formula  system  functional  remark  initial-state Zn 1s binding-energy shift (relative to its element's mean in the defect-free film) [eV]  initial-state Zn 1s binding-energy shift (relative to the same atom without the defect) [eV]
amorphous Ga-Zn oxide (Ga:Zn = 1:2)  Zn atom (bonded to 4 O; 3.21 Å from the defect) at an O vacancy (charge 0; the missing O was bonded to 1 Ga and 3 Zn; nearest metals Zn at 1.7 Å, Zn at 1.8 Å, Zn at 1.9 Å, Ga at 3.0 Å and Zn at 3.2 Å)  r2SCAN meta-GGA  not checked against measurements; a learned potential made the glass; includes a lasting rearrangement of the glass; with the core hole its sign may differ  0.30  -0.04
amorphous Ga-Zn-O with Ga:Zn = 1:5  Zn atom (bonded to 4 O; 3.60 Å from the defect) at an O vacancy (charge 0; the missing O was bonded to 1 Ga and 3 Zn; nearest metals Zn at 1.5 Å, Zn at 1.6 Å, Zn at 1.6 Å, Ga at 2.6 Å and Zn at 3.2 Å)  r2SCAN meta-GGA  not checked against measurements; a learned potential made the glass; with the core hole its sign may differ  -0.45  -0.17